First-principles data

Calculations on the (010) surface of TiTa2Mo (Immm, no. 71) (9.2 Å thick film) with DFT (r2SCAN) yield a workfunction of 4.74 eV.
With hybrid DFT (HSE06), we obtain for RuIr3Co3 (P6_3/m, no. 176) a density of electronic states g(E) within roughly 0.4 eV on either side of the Fermi level of 0.485 states/eV per atom, a spin polarization around the Fermi energy of 2.30 % and a maximum site-projected spin moment of 2.243 μ_B.
Calculations on S at the As position (site 6 of 6) in AlBAs2 (P1, no. 1) (1/24 substitution) with hybrid DFT (HSE06) yield a computed HOMO-LUMO gap of 0.688 eV, a net spin magnetic moment per cell of 1 μ_B and a maximum site-projected spin moment of 0.302 μ_B.
Calculations on the (110) surface of TaRhCoZn (F-43m, no. 216) (4.2 Å thick film) with DFT (r2SCAN) yield a workfunction of 4.62 eV.
Calculations on the (110) surface of NiAu3 (P4/mmm, no. 123) (10.2 Å thick film) with vdW-DF3-opt1 yield a density of electronic states g(E) within roughly 0.2 eV on either side of the Fermi level of 0.826 states/eV per atom.
Calculations on IrCo8 (I4/mmm) with MACE-MPA-0 (machine-learned potential) yield a mean atomic volume of 11.4 Å³ per atom.
With WC, we obtain for a neutral Ga vacancy (site 1 of 4) in Ga3As2Sb (R3) (24-atom cell) (remark: doubtful) a net spin magnetic moment per cell of 0.000 μ_B and a maximum site-projected spin moment of 0.000 μ_B.
Calculations on a neutral V vacancy (site 4 of 7) in V15W (Cmmm) (32-atom cell) with vdW-DF3-opt2 yield a density of electronic states g(E) within roughly 0.4 eV on either side of the Fermi level of 1.522 states/eV per atom.
With DFT (r2SCAN), we obtain for the (100) surface of SrPd2ZnAl (I-4m2, no. 119) (8.3 Å thick film) a specific surface energy of 1.05 J m⁻².
With DFT (r2SCAN), we obtain for N at the O position (site 4 of 4) in NaFeSO4F (P-1, no. 2) (1/16 substitution) (remark: doubtful: the moment doesn't fit the electron count, so bands are partly filled on this k-mesh) a net spin magnetic moment per cell of 0.506 μ_B and a maximum site-projected spin moment of 3.767 μ_B.
With DFT (r2SCAN), we obtain for Ti3Nb2Ru5 (P4/mmm, no. 123) a mean atomic volume of 14.9 Å³ per atom.
With DFT (r2SCAN), we obtain for a neutral As vacancy (site 1 of 3) in Sr2MgCu3As4 (P-4m2) (40-atom cell) a density of electronic states g(E) within roughly 0.4 eV on either side of the Fermi level of 0.154 states/eV per atom.
With DFT (PBEsol), we obtain for Sc at the Ta position in TiTaV2Ge2 (P4mm, no. 99) (1/4 substitution) an energy of substitution of -0.75 eV.
Calculations on a neutral vanadium vacancy in Ca2VO3 (Immm, no. 71) (calculated in a cell of 36 atoms) with DD-RSH-CAM (remark: doubtful) yield a computed largest spacing between adjacent energy levels near the Fermi level of 1.770 eV.
Calculations on the (110) surface of ScHfCu (I4mm, no. 107) (4.4 Å thick film) with DFT (r2SCAN) yield a density of electronic states g(E) within roughly 0.2 eV on either side of the Fermi level of 0.833 states/eV per atom.
With DFT (r2SCAN), we obtain for Te at the Sb position in Ga4P3Sb (P1, no. 1) (1/4 substitution) an energy of substitution of 0.59 eV.
With DFT (r2SCAN), we obtain for a neutral Sn vacancy in La2Y2Sn2O (I4/mmm, no. 139) (calculated in a cell of 35 atoms) a mean outward NN displacement Δr around the defect of 0.047 angstrom and a maximum displacement of a host atom from its unrelaxed position of 0.123 angstrom.
Calculations on the (010) surface of V2Ti2O7 (C2/m, no. 12) (8.6 Å thick film) with DFT (r2SCAN) yield an average nearest-neighbor distance of 1.838 angstrom, a slab thickness between the outermost nuclei of 7.689 angstrom and a shortest interatomic distance of 1.786 angstrom.
Calculations on the (11-20) surface of ZnSe (R3m) (6.0 Å film) with DFT (r2SCAN) yield an IP of 6.10 eV. In experiments on ZnSe (F-43m), the ionisation energy is 6.76 eV.
With DFT (PBEsol), we obtain for a 2D sheet of MnAsS4 a density of electronic states g(E) within roughly 0.4 eV on either side of the Fermi level of 0.284 states/eV per atom, a spin polarization around the Fermi energy of -49.56 % and a maximum site-projected spin moment of 2.219 μ_B.
With DFT (PBEsol), we obtain for Ge5Si4C (R3m, no. 160) a density of electronic states g(E) within roughly 0.2 eV on either side of the Fermi level of 0.093 states/eV per atom, a GH of 52.66 GPa, a Young's modulus E in the Hill approximation of 131.5 GPa, a second-order elastic constant C11 of 150.6 GPa, a second-order elastic constant C12 of 57.94 GPa and a second-order elastic constant C13 of 41.86 GPa.
With DFT (LDA), we obtain for Br substituting for P in CdSiP2 (I-42d) (1 in 16) (remark: doubtful: it includes the strain energy of another functional's geometry) an energy of substitution of 1.12 eV.
With DFT (r2SCAN), we obtain for Zn at the Au position in cubic antiperovskite Rb3AuO (1/7 substitution) a computed HOMO-LUMO gap of 0.000 eV.
Calculations on Nb at the Ta position in wolframite-type ScTaO4 (1/4 substitution) with SCAN (remark: doubtful: it includes the strain energy of another functional's geometry) yield an energy of substitution of 0.45 eV.